Within r2SCAN meta-GGA, MgSiB2 (102) [P4_2/mmc] is found to have a work function φ of 3.7 eV.
ScFe4B [P6/mmm] (elements: metals) was studied in r2SCAN meta-GGA, where its minimum anti-site pair energy equals 2.48 eV.
Within r2SCAN meta-GGA, Pb2Hf5N4 [R-3m] is found to have an atomic volume of 16 Å3/atom.
Within r2SCAN meta-GGA, Fe5Ga [Cmmm] is found to have an average formation energy E_f for a vacancy set of 0.98 eV.
Within r²SCANh, AgWO3 [Pm-3m] is found to have a largest atom-resolved magnetic moment of 0.11 μB and a saturation magnetization of 0.05 T.
RbTaO3 [Pm-3m] was studied in r2SCAN meta-GGA, where its calculated density equals 7.96 g/cm3, its E_compound − E_competing phases equals 24 meV/atom and its crystal binding energy relative to isolated atoms equals 6.25 eV/atom.
Within r²SCAN+rVV10, Cd5(SH)2S3Br2 (001) [P2_1/m] is found to have an ionisation energy I at the semilocal level of 7.31 eV and an electron affinity (semilocal DFT) of 5.95 eV.
InAlO3 [P63/mmc] (temperature: 300, carriers: electrons, doping: 19) was studied in AMSET in r²SCAN with spin-orbit coupling, where its electron mobility at 300 K (AMSET) equals 295 cm2/V·s, its AMSET-predicted Seebeck coefficient α at 300 K for 10¹⁹ cm⁻³ electron doping equals -126 μV K⁻¹ and its peak n-type thermoelectric power factor S²σ at 300 K from AMSET equals 3.8 μW/(cm K²).
MnU2N4 [I4/mmm] was studied in r2SCAN meta-GGA (remark: the magnetic order is undecided), where its magnetic moment per atom equals 0.0 μB per atom.
Within r2SCAN meta-GGA, half-Heusler MgPtSb (111) [F-43m] is found to have a specific surface energy of 0.9 J m⁻².
Rb2Ta3Ru8In2Sn5 [P4/mmm] was studied in r²SCAN+rVV10, where its magnetic moment per atom equals 0.0 μB per atom.
Within r2SCAN meta-GGA, Li2Ag6Ru3IrO12 [P312] is found to have a magnetic moment per atom of 0.3 μB per atom.
Within r2SCAN meta-GGA, the dilute limit of Cu doping in Hf7V9Si8 [P4mm] is found to have an enthalpy of solution of Cu of 1.17 eV, a ΔH_sol(Cu) at saturation of 1.17 eV, a V(cell with one Cu solute) − V(pristine cell) of -0.5 Å3 and a solution enthalpy difference (at saturation minus from the element) of 0.00 eV.
Y2GaSbSe [R-3m] was studied in r2SCAN meta-GGA, where its formation energy equals -1.3 eV/atom.
AgWO4 [P-1] was studied in r²SCAN+U, where its magnetic moment per atom equals 0.0 μB per atom.
Ba3Ge4Se [I4/mcm] was studied in HSE06 hybrid DFT, where its theoretical Eg equals 0.9 eV.